First-principles data

r2SCAN predicts that the 119Sn Mössbauer effect in Mn1 Pt9 Sn2 [P4/mmm] has a Sn Mössbauer isomer shift with respect to CaSnO3 or SnO2 of 1.42 mm/s, a quadrupole splitting ΔE_Q of Sn of -0.07 mm/s, a main component V_zz of the EFG tensor at Sn of 0.84 ×10²¹ V/m² and a tin electric field gradient (EFG) asymmetry parameter of 0.00.
r2SCAN gives the 119Sn Mössbauer effect in Cd2 Pb1 Rb4 Sn1 [Amm2] a Sn Mössbauer isomer shift with respect to CaSnO3 or SnO2 of 2.08 mm/s, a quadrupole splitting ΔE_Q of Sn of 0.42 mm/s, a main component V_zz of the EFG tensor at Sn of -4.66 ×10²¹ V/m² and a tin electric field gradient (EFG) asymmetry parameter of 0.76.
r²SCAN+rVV10 gives the 119Sn Mössbauer effect in I8 Sn3 Sr1 [R-3m] a Sn Mössbauer isomer shift with respect to CaSnO3 or SnO2 of 4.06 mm/s, a quadrupole splitting ΔE_Q of Sn of -0.08 mm/s, a main component V_zz of the EFG tensor at Sn of 0.91 ×10²¹ V/m² and a tin electric field gradient (EFG) asymmetry parameter of 0.45.
r2SCAN gives the 119Sn Mössbauer spectrum of Sr2CrSnO6 [C2/m] a Sn Mössbauer isomer shift with respect to CaSnO3 or SnO2 of 0.03 mm/s, a quadrupole splitting ΔE_Q of Sn of 0.41 mm/s, a main component V_zz of the EFG tensor at Sn of -4.96 ×10²¹ V/m² and a tin electric field gradient (EFG) asymmetry parameter of 0.19.
r²SCAN+rVV10 predicts that the 119Sn Mössbauer effect in K2 Sn1 Sr1 Te4 [I-42m] has a Sn Mössbauer isomer shift with respect to CaSnO3 or SnO2 of 1.78 mm/s, a quadrupole splitting ΔE_Q of Sn of 0.02 mm/s, a main component V_zz of the EFG tensor at Sn of -0.20 ×10²¹ V/m² and a tin electric field gradient (EFG) asymmetry parameter of 0.00.
r2SCAN gives the 119Sn Mössbauer effect in Ba2 In6 Sn3 [P-62m] a Sn Mössbauer isomer shift with respect to CaSnO3 or SnO2 of 2.35 mm/s, a quadrupole splitting ΔE_Q of Sn of -1.04 mm/s, a main component V_zz of the EFG tensor at Sn of 11.2 ×10²¹ V/m² and a tin electric field gradient (EFG) asymmetry parameter of 0.89.
r2SCAN predicts that the 119Sn Mössbauer effect in Nd1 Sn1 Zn1 [P63/mmc] has a Sn Mössbauer isomer shift with respect to CaSnO3 or SnO2 of 1.73 mm/s, a quadrupole splitting ΔE_Q of Sn of 0.42 mm/s, a main component V_zz of the EFG tensor at Sn of -5.08 ×10²¹ V/m² and a tin electric field gradient (EFG) asymmetry parameter of 0.00.
r2SCAN gives the 119Sn Mössbauer effect in Sn1 Zn3 Zr2 [Fmmm] a Sn Mössbauer isomer shift with respect to CaSnO3 or SnO2 of 1.58 mm/s, a quadrupole splitting ΔE_Q of Sn of -0.42 mm/s, a main component V_zz of the EFG tensor at Sn of 5.01 ×10²¹ V/m² and a tin electric field gradient (EFG) asymmetry parameter of 0.04.